α-GeTe(112̄0) slab (R3m, #160) by the study of adsorption in HSE06+D4 (starting from r²SCAN+rVV10's structures) -> O adsorption energy (HSE06+D4) 1.31 eV